Computed values

Formula  Space group  System  Theory  Remark  Result
Hf3RhCu2  P4/mmm  (101) surface, 9.2 Å film  r2SCAN+SOC  -  electronic density of states near the Fermi level (within about 0.2 eV) 0.973 states/eV per atom
Ga5Sr(11-20) surface  P6/mmm, #191  4.6 Å thin film  r2SCAN+SOC  doubtful  electronic density of states near the Fermi level (within about 0.2 eV) 0.380 states/eV per atom
Al3PdTa2(10-10) surface  P63/mmc, #194  4.5 Å thin film  r2SCAN  -  electronic density of states near the Fermi level (within about 0.2 eV) 0.864 states/eV per atom
Al4PtRh3(110) surface  P4/mmm, #123  4.1 Å thin film  PBEsol  -  electronic density of states near the Fermi level (within about 0.2 eV) 0.521 states/eV per atom
Ir3Mg2Sb(10-10) surface  P-3m1, #164  11.5 Å thin film  rev-vdW-DF2  -  electronic density of states near the Fermi level (within about 0.2 eV) 0.385 states/eV per atom
FrTe2V(001) surface  C2/c, #15  11.3 Å thin film  r2SCAN  doubtful: the cell's symmetry or starting geometry may have kept it from a lower structure  electronic density of states near the Fermi level (within about 0.2 eV) 0.336 states/eV per atom; spin polarisation of the electronic states near the Fermi level 100 %
Ag2AlSe4Sr  I222, #23  -  r2SCAN  -  electronic density of states near the Fermi level (within about 0.2 eV) 0.321 states/eV per atom
CoGa2Ti  -  film with its surfaces parallel to the (001) planes, ca. 9 Å thick, in the ordered crystal's own setting, outermost Ga sites occupied by Al  r2SCAN  -  electronic density of states near the Fermi level (within about 0.2 eV) 0.377 states/eV per atom